First-principles data

r²SCAN run on MgZrCu2 in Fm-3m finished: formation enthalpy = -0.18 eV per atom
r²SCAN run on L12 Pt3Zn in Pm-3m finished: formation enthalpy = -0.36 eV per atom
r²SCAN run on BaMgScF7 in Amm2 finished: formation enthalpy = -4.09 eV per atom
r²SCAN run on cubic CrSeI in F-43m finished: formation enthalpy = -0.74 eV per atom
r²SCAN run on hexagonal Sr2Pt2SiP in P-6m2 finished: formation enthalpy = -1.10 eV per atom
r²SCAN+rVV10 run on orthorhombic Zn14As2S17 in Amm2 finished: formation enthalpy = -0.82 eV per atom
r²SCAN+rVV10 run on Y2C2Se in C2/m finished: formation enthalpy = -1.16 eV per atom
r²SCAN run on hexagonal SrTaN2 in P6_3/mmc finished: formation enthalpy = -1.11 eV per atom
optB86b-vdW run on rock-salt KBr in Fm-3m finished: formation enthalpy = -1.82 eV per atom; vs expt.: formation enthalpy -392.17 kJ/mol (298 K)
r²SCAN run on tetragonal KLiTa2O6 in P4mm finished: formation enthalpy = -2.89 eV per atom
r²SCAN run on orthorhombic LiBaIn4 in Pmma finished: formation enthalpy = -0.39 eV per atom
r²SCAN+rVV10 run on rocksalt thorium nitride finished: formation enthalpy = -1.80 eV per atom; vs expt.: formation enthalpy -378.7 kJ/mol (cubic, 298 K)
r²SCAN+D4 run on orthorhombic Hg2AsCl in Pmma finished: formation enthalpy = -0.36 eV per atom
r²SCAN run on hexagonal CaZnSi in P-6m2 finished: formation enthalpy = -0.49 eV per atom
r²SCAN run on Ti3O in R-3c finished: formation enthalpy = -1.51 eV per atom
r²SCAN run on TaPt3 in P21/m finished: formation enthalpy = -0.77 eV per atom
r²SCAN run on Cu3Zn2S5 in P63/mmc finished: formation enthalpy = -0.54 eV per atom
rev-vdW-DF2 run on Ge2TeSe in R3m finished: formation enthalpy = -0.16 eV per atom
r²SCAN+rVV10 run on hexagonal LiMnSb in P6_3mc finished: formation enthalpy = -0.40 eV per atom
r²SCAN+rVV10 run on trigonal RbAu3S2 in P-3m1 finished: formation enthalpy = -0.47 eV per atom
r²SCAN run on Ruddlesden–Popper Li2SrNb2O7 in I4/mmm finished: formation enthalpy = -2.92 eV per atom
r²SCAN run on LiBaRhF6 in P312 finished: formation enthalpy = -2.93 eV per atom
rev-vdW-DF2 run on rhombohedral LiCa3F6 in R-3m finished: formation enthalpy = -3.62 eV per atom
r²SCAN run on cubic LiMg2Si in Fm-3m finished: formation enthalpy = -0.03 eV per atom